DFT results

According to hybrid DFT (HSE06), N vacancy close to the GaN(1-100)/Si$_{3}$N$_{4}$ interface (interface 2, 1.6 Å into GaN, 4×Ga coordination) (remark: one site in one model; shallow levels aren't counted) has an equilibrium charge state with E$_{F}$ = E$_{VBM}$ of GaN of 3 e and an equilibrium charge state with E$_{F}$ at the conduction band edge of GaN of -1 e. At the PW6B95-D3(BJ)//ωB97X-D3(BJ) level, the reactant complex of the gas-phase protolysis MoH2Cp2 + CH3CH(CH3)OH → MoH(CH3CH(CH3)O)Cp2 + H2 (in the singlet electronic state) (remark: not checked against measurements) shows a H$_{rel}$ (298 K, separated reactants as zero) of -30.0 kJ/mol. At the r2SCAN on HSE06 geometries level, the complex formed by a substitutional O impurity at the As site and a substitutional S impurity at the As site in zinc blende gallium monoarsenide (space group F-43m, #216) (charge +1, spin 1/2, about Cs symmetry, nucleus: O with 3 Ga at 2.01 Å, part of the defect, 3.01 Å from the atom with the most spin) (remark: this charge is never the stable one; in a test radical the isotropic part was over 25% off the all-electron value) shows a ¹⁷O Fermi contact term of -86.9 MHz and a ¹⁷O anisotropic HFCC A$_{aniso}$ (A∥ = A$_{iso}$ + 2A_aniso) of -7.53 MHz. According to one-shot HSE06 on r2SCAN+rVV10 orbitals and geometries, an unsupported 6-cation-layer (010) slab cleaved from ferroelectric o-ZrO$_{2}$ (Pca21) (polarization along c, 2×1 supercell of 54 Å², unpassivated, 2 Al on Zr sites plus 1 V_O, dopants in the central layers) (remark: not checked against measurements; the doped film is only metastable; includes a rearrangement of a face) has an E$_{sol}$ (α-Al2O3 and m-ZrO$_{2}$ references) of 0.605 eV per Al. According to r2SCAN+rVV10, one Re atom on suspended single-layer 1H-MoTe$_{2}$ with one O substituting for Te on the upper side (at the site where it settles coming from above) (remark: this method missed its lab check) has a height relative to the layer mid-plane (negative below) of -0.02 Å. According to r2SCAN molecular dynamics, the recoil ejection of AlBr from the surface of initially bare Al(111), then modified (added Br: 3.6 per nm²) (kick along the outward normal to the group AlBr as a whole with ligands that it shared with its neighbours, which has 9 Al-Al and 1 Br-Al bonds to the surface and whose Al lies 2.66 Å below the highest atom, 0.83 nm² cell at 0 K, one trajectory after a recoil of 3.212 eV) has a backward pull on the AlBr unit 23.01 fs into the trajectory of 0.76 eV/Å, a backward pull on the AlBr unit 44.76 fs into the trajectory of 0.78 eV/Å, a backward pull on the AlBr unit 70.07 fs into the trajectory of 1.17 eV/Å, a backward pull on the AlBr unit 97.34 fs into the trajectory of 1.31 eV/Å, a backward pull on the AlBr unit 132.4 fs into the trajectory of 1.19 eV/Å and a backward pull on the AlBr unit 183.05 fs into the trajectory of 0.60 eV/Å. According to harmonic transition-state theory on RPBE//rev-vdW-DF2, AlI$_{3}$* → AlI$_{2}$* + I* on Cl-precovered, Al-terminated Al$_{3}$Ti(110) (10.0 Cl/nm²) (in-plane cell area 1.4 nm²) (remark: the surface itself rearranges; the layer has a lower arrangement that the search missed; may include a further rebuilding of the surface; may be too fast, as any rise to the separated fragments isn't counted; the reactant is unbound in this method, so this means little) has a log10 k$_{fwd}$ (s⁻¹) at 200 °C of -2.3, a log10 k$_{fwd}$ (s⁻¹) at 300 °C of 0.3 and a log10 k$_{fwd}$ (s⁻¹) at 400 °C of 2.1. At the ωB97X-D3(BJ) level, the insertion AlH(CH$_{3}$)$_{2}$(g) + GeH$_{2}$(g) → Al(GeH$_{3}$)(CH$_{3}$)$_{2}$(g) shows a length of the reacting Al–H bond in the first reactant of 1.59 Å, a Mayer bond order (MBO) of the reactive Al–H bond in the first reactant of 0.94 and a Hirshfeld charge of Al in the first reactant of 0.55 e. According to HSE06 ΔSCF on r2SCAN+rVV10 geometries, a Hf atom (bonded to 4 N, and to 2 F of the surface) of intact adsorbed Hf(NMe2)4 on AlN(10-10), with one F on each top Al and one H on each top N (θ = 1.08 nm⁻²) (remark: not checked against measurements; less sure for a transition metal in a compound) has a Hf 4f7/2 chemical shift ΔE$_{B}$ relative to Hf with 4 N nearest neighbours in Hf(NMe2)4 vapour of 1.42 eV. At the hybrid DFT (HSE06) level, interstitial H in zinc blende gallium monophosphide (total magnetization (μB): 1 for q = 0, 0 for q = -1, metastable minimum for q = 0) (remark: one charge is never the lowest (negative U); such barriers missed their lab check, and real ones can be far lower) shows a Marcus barrier height for hole trapping at the defect with charge -1 of 0.03 eV. At the HSE06 on r2SCAN geometries level, an In atom (bonded to 5 O; 2.80 Å from the defect) at an O vacancy (charge +2; the missing O was bonded to 3 In and 1 Ga; nearest metals In at 2.0 Å, In at 2.2 Å, Ga at 2.4 Å, In at 2.8 Å and Zn at 3.6 Å) in amorphous InGaZnO$_{4}$ with a low mass density of 4.75 g cm⁻³ (remark: such values missed their lab check, which had only other elements; a learned potential made the glass; includes a lasting rearrangement of the glass) shows a C_Q(¹¹⁵In) of 167 MHz. At the RPBE+D4 level, C diffusion along the coincidence interface of Mo(110) with two sheets of graphene (matched at 16:22 surface cells, rotated by 6.2°, graphene strained by -0.1% and -2.6%) (remark: the same calculation in r2SCAN missed its lab check; an idealized interface; its electronic state is unsure; its dispersion energy is unsure) shows an energy of C in the substitutional position above its ground-state configuration there of 1.15 eV. At the DFT (r2SCAN) level, the complex formed by a substitutional B impurity and a substitutional Se impurity in diamond cubic elemental silicon (total spin moment of 0 μB in the +1 charge state and 1 μB in the 0 charge state) (remark: such values missed their lab check) shows a photoluminescence linewidth at 0 K for recombination of a conduction-band electron with the defect in charge state +1 of 0.07 eV and a FWHM at 0 K of the luminescence from hole capture by a centre of charge 0 of 0.07 eV. According to BEEF-vdW + harmonic transition-state theory on rescaled rev-vdW-DF2 geometries and vibrations, outward N diffusion at Mo(100) (least tightly bound of 4 adsorbed N per cell (5.0 per nm²), returning to its most stable surface site from its most stable site up to 2.15 Å below, with the others kept on the surface) (remark: not checked against measurements) has a base-10 logarithm of the rate constant in s⁻¹ at 200 °C of 12.2, a base-10 logarithm of the rate constant in s⁻¹ at 300 °C of 12.4 and a base-10 logarithm of the rate constant in s⁻¹ at 400 °C of 12.5. At the r2SCAN ΔSCF on r2SCAN+rVV10 geometries level, a C atom (bonded to 2 H, O and C; one of 4 alike) of intact adsorbed Si(OEt)4 on bare (001) surface of monoclinic HfO$_{2}$ (θ = 0.95 nm⁻²) (remark: not checked against measurements; the surface is metastable, as it has a lower form; partly dissociated, with a bond stretched by over 18%; at best metastable, as a reacted form is lower) shows a C 1s binding energy shift relative to the C bonded to 2 H, O and C in Si(OEt)4 vapor of -0.03 eV, an initial-state part of the C 1s shift (relative to C bonded to 2 H, O and C in gaseous Si(OEt)4) of 1.08 eV and a final-state (screening) part of the C 1s shift (relative to C bonded to 2 H, O and C in gaseous Si(OEt)4) of -1.11 eV. According to HSE06 on r2SCAN+rVV10 geometries, the monoclinic polymorph of ZrO$_{2}$ (space group P21/c) (on a (101) polar-phase template at +1% epitaxial strain, each phase in its own minimum-energy orientation) (remark: not checked against measurements) has an energy relative to the polar orthorhombic Pca2_1 film of 77.1 meV per formula unit.